| crystal | case | functional | instantaneous restoring force experienced by the SiF moiety at time 100.3 fs [eV/Å] | instantaneous restoring force experienced by the SiF moiety at time 127.3 fs [eV/Å] | instantaneous restoring force experienced by the SiF moiety at time 158.8 fs [eV/Å] |
|---|---|---|---|---|---|
| initially bare Si(100), with buckled dimers (p(2×2)), then modified (added HF: 3.4 per nm²) | recoil ejection of SiF from the surface, kick along the outward normal to the group SiF as a whole, which has 3 Si-Si bonds to the surface and whose Si lies 1.51 Å below the highest atom, 1.18 nm² cell at 0 K, one trajectory after a recoil of 8.667 eV | r²SCAN molecular dynamics | 0.88 | 0.51 | 0.28 |